Simulation summary

Task: estimate the PBEsol result for anti-site disordering in lithium aluminide (LiAl) (Fd-3m, cubic) (long-range order parameter S = 0.75, with 1 fully ordered and 0 fully disordered).
Answer: typical d_NN(Al–Al) 2.73 Å, typical separation of Al from its nearest Li neighbour 2.73 Å and typical d_NN(Li–Li) 2.71 Å

Task: estimate the PBEsol result for a-Ir65Al35 (melt-quench model) (remark: a learned potential made the glass).
Answer: typical distance from Al to the nearest atom of the same element 2.76 Å, typical Al-to-nearest-Ir distance 2.46 Å and typical distance from Ir to the nearest atom of the same element 2.62 Å

Q: What does PBEsol give for anti-site disordering in AuAl (P2_1/m, monoclinic) (long-range order parameter S = 0.00, with 1 fully ordered and 0 fully disordered) (remark: the perfect host distorts too; the lattice partly rebuilt itself on relaxing; a cell changed shape, which a film might not allow; not fully relaxed)?
A: The typical d_NN(Al–Al) is 2.81 Å, the typical separation of Al from its nearest Au neighbour is 2.55 Å and the typical d_NN(Au–Au) is 2.82 Å.

Q: What does PBEsol give for a random distribution of Ti on the Al sublattice of titanium aluminide (TiAl) (P4/mmm, tetragonal) (defect-to-lattice-site ratio 11.8:100, corresponding to 24% of the aluminum positions)?
A: The typical d_NN(Al–Al) is 2.82 Å, the typical separation of Al from its nearest Ti neighbour is 2.80 Å and the typical d_NN(Ti–Ti) is 2.79 Å.

Q: What does PBEsol give for a random distribution of Ru on the Al sublattice of Ru2Al3 (I4/mmm, tetragonal) (defect-to-lattice-site ratio 12.0:100, corresponding to 20% of the aluminum positions) (remark: a cell changed shape, which a film might not allow)?
A: The typical d_NN(Al–Al) is 2.72 Å, the typical separation of Al from its nearest Ru neighbour is 2.51 Å and the typical d_NN(Ru–Ru) is 2.62 Å.

Task: estimate the PBEsol result for randomly placed Rh atoms on Al sites in RhAl (Pm-3m) (2.8 per 100 lattice sites, or 6% of the Al sites).
Answer: typical d_NN(Al–Al) 2.96 Å, typical separation of Al from its nearest Rh neighbour 2.55 Å and typical d_NN(Rh–Rh) 2.93 Å

Task: estimate the PBEsol result for a random distribution of Ni on the Al sublattice of nickel monoaluminide (NiAl) (Pm-3m, cubic) (defect-to-lattice-site ratio 6.1:100, corresponding to 12% of the aluminum positions).
Answer: typical d_NN(Al–Al) 2.82 Å, typical separation of Al from its nearest Ni neighbour 2.43 Å and typical d_NN(Ni–Ni) 2.49 Å

Task: estimate the PBEsol result for a-Cu65Al35 (melt-quench model) (remark: one sample is partly crystalline; a learned potential made the glass).
Answer: typical distance from Al to the nearest atom of the same element 2.73 Å, typical Al-to-nearest-Cu distance 2.43 Å and typical distance from Cu to the nearest atom of the same element 2.44 Å

Q: What does PBEsol give for anti-site disordering in Re2Al (I4/mmm, tetragonal) (long-range order parameter S = 0.74, with 1 fully ordered and 0 fully disordered) (remark: a cell changed shape, which a film might not allow)?
A: The typical d_NN(Al–Al) is 2.73 Å, the typical separation of Al from its nearest Re neighbour is 2.61 Å and the typical d_NN(Re–Re) is 2.61 Å.

Q: What does PBEsol give for amorphous Ru80Al20 (melt-quenched) (remark: one sample is partly crystalline; a learned potential made the glass)?
A: The typical distance from Al to the nearest atom of the same element is 2.73 Å, the typical Al-to-nearest-Ru distance is 2.49 Å and the typical distance from Ru to the nearest atom of the same element is 2.50 Å.

Task: estimate the PBEsol result for a random distribution of Al on the Ni sublattice of Ni5Al3 (Cmmm, orthorhombic) (defect-to-lattice-site ratio 6.2:100, corresponding to 10% of the nickel positions).
Answer: typical d_NN(Al–Al) 2.64 Å, typical separation of Al from its nearest Ni neighbour 2.40 Å and typical d_NN(Ni–Ni) 2.51 Å

Q: What does PBEsol give for randomly placed Al atoms on W sites in W2N (I41/amd) (12.0 per 100 lattice sites, or 18% of the W sites)?
A: The typical d_NN(Al–Al) is 2.82 Å, the typical separation of Al from its nearest N neighbour is 1.99 Å, the typical separation of Al from its nearest W neighbour is 2.69 Å, the typical d_NN(N–N) is 2.81 Å, the typical separation of N from its nearest W neighbour is 2.09 Å and the typical d_NN(W–W) is 2.68 Å.

Q: What does PBEsol give for a random distribution of Al on the Ru sublattice of ruthenium metal (Ru) (P6_3/mmc, hexagonal) (c = 3.1/100 per lattice site)?
A: The typical d_NN(Al–Al) is 3.71 Å, the typical separation of Al from its nearest Ru neighbour is 2.64 Å and the typical d_NN(Ru–Ru) is 2.61 Å.

Q: What does PBEsol give for a random distribution of Al on the Mo sublattice of dimolybdenum nitride (Mo2N) (I4_1/amd, tetragonal) (defect-to-lattice-site ratio 12.0:100, corresponding to 18% of the molybdenum positions) (remark: the perfect host distorts too; even the perfect host changes shape in PBEsol, so it may not keep this structure)?
A: The typical d_NN(Al–Al) is 2.86 Å, the typical separation of Al from its nearest N neighbour is 1.98 Å, the typical separation of Al from its nearest Mo neighbour is 2.72 Å, the typical d_NN(N–N) is 2.77 Å, the typical separation of N from its nearest Mo neighbour is 2.08 Å and the typical d_NN(Mo–Mo) is 2.71 Å.

Q: What does PBEsol give for randomly placed Al atoms on Cu sites in Cu3Al (Pmmn) (6.2 per 100 lattice sites, or 8% of the Cu sites)?
A: The typical d_NN(Al–Al) is 2.70 Å, the typical separation of Al from its nearest Cu neighbour is 2.52 Å and the typical d_NN(Cu–Cu) is 2.55 Å.

Q: What does PBEsol give for a-Cu80Al20 (melt-quench model) (remark: one sample is partly crystalline; a learned potential made the glass)?
A: The typical distance from Al to the nearest atom of the same element is 2.84 Å, the typical Al-to-nearest-Cu distance is 2.42 Å and the typical distance from Cu to the nearest atom of the same element is 2.41 Å.